Simulation summary

With DFT-r2SCAN, we obtain for Bi on the Al site in purple gold (AuAl$_2$) (1 in every 32 substituted) (remark: doubtful) a substitution energy E$_{sub}$ of 1.74 eV.

With rMS-RPBEl, we obtain for P on the C site in HfRu$_3$C (hafnium ruthenium carbide) (Pm-3m, #221) (1 in every 8 substituted) (remark: doubtful: it includes the strain energy of another functional's geometry) a substitution energy E$_{sub}$ of 1.26 eV.

With DFT (LDA), we obtain for vanadium on the Pt site in intermetallic PtCu$_3$ (Pm-3m, #221) (1 in every 8 substituted) (remark: doubtful: it includes the strain energy of another functional's geometry) a substitution energy E$_{sub}$ of 1.64 eV.

Calculations on Ni on the Co site in intermetallic Ir$_7$Co (Fm-3m, #225) (1 in every 4 substituted) with DFT-HSE06 yield a substitution energy E$_{sub}$ of 0.54 eV.